First-principles data

compound & symmetry & case & method & remark & WF [eV] \\
\hline
Hf2PdNi3Al2 & P3m1 & (11-20) surface, 4.1 Å film & r²SCAN & - & 4.40 \\
WC-type hafnium monosulfide & P$\bar{6}$m2 & (11$\bar{2}$0) slab, 10.1 Å thick layer & HSE06 & - & 3.52 \\
Pd$_5$Ag$_4$Zn & P4/mmm & (110) slab, 4.0 Å thick layer & r²SCAN+D3(BJ)-ATM & - & 4.75 \\
Mo$_2$Ru$_5$ & R$\bar{3}$m & (10$\bar{1}$1) slab, 9.3 Å thick layer & r²SCAN & - & 4.46 \\
Pd5Zn6 & C2/m & (110) surface, 10.5 Å film & SOGGA & - & 4.17 \\
Fe$_4$CoPdNi$_2$ & I4mm & (100) slab, 9.0 Å thick layer & r²SCAN & - & 4.60 \\
CrAl & P4/nmm & (110) surface, 12.6 Å film & LDA & - & 4.65 \\
Nb$_2$RhCo & P4/mmm & (110) slab, 4.0 Å thick layer & HSE06 & - & 4.13 \\
BaMgPdAl & R3m & (11$\bar{2}$0) slab, 11.2 Å thick layer & mBEEF & - & 3.04 \\
nickel diantimonide & Pa$\bar{3}$ & (001) slab, 12.4 Å thick layer & r²SCAN & - & 4.05 \\
ScMn$_2$Ga$_4$ & I4/mmm & (101) slab, 11.9 Å thick layer & r²SCAN & - & 4.61 \\
Cs$_2$Rh$_2$NiS$_4$ & - & (110)-cut slab, ≈8-Å-thick layer with the outermost S substituted by O, indices in the ordered crystal's lattice basis & BEEF-vdW & doubtful & 2.81 \\
ordered SnS$_{1.5}$Te$_{0.5}$ & - & bismuth-for-tin substitution (Bi$_{\mathrm{Sn}}$) (next to 4 S and 2 Te) in a sheet, 1/12 substitution & r²SCAN & - & 6.09 \\
GeSi$_3$C$_3$Sn & Amm2 & (010) slab, 10.3 Å thick layer & HISS & doubtful & 5.03 \\
ZrTiSn & I4/mmm & (100) surface, 5.9 Å film & HISS & doubtful & 4.08 \\
CaRhNiSi$_2$ & I$\bar{4}$m2 & (100) slab, 4.0 Å thick layer & MS-B86bl & - & 3.89 \\
Cs$_4$RhO$_4$ & C2/m & (010) slab, 13.2 Å thick layer & LDA & doubtful & 3.35 \\
W$_4$Mn & I4/m & (100) slab, 6.9 Å thick layer & r²SCAN+rVV10 & - & 4.24 \\
Ni$_8$Ga$_2$Sb & C2/m & (001) slab, 10.9 Å thick layer & r²SCAN & - & 4.56 \\
Zr2AuGe2 & P4/mbm & (100) surface, 3.4 Å film & r²SCAN+SOC & - & 4.68 \\
BaPd$_2$InGe & P4/nmm & (100) slab, 6.7 Å thick layer & r²SCAN & - & 3.39 \\
Ti$_2$Co$_3$Ge & P6$_3$/mmc & (10$\bar{1}$0) slab, 12.5 Å thick layer & PBEsol & - & 4.27 \\
Y$_3$C & R$\bar{3}$m & (11$\bar{2}$0) slab, 5.3 Å thick layer & rMS-RPBEl & - & 2.81 \\
Y$_6$CoCu$_5$ & Immm & (001) slab, 14.4 Å thick layer & HSE12 & - & 3.19 \\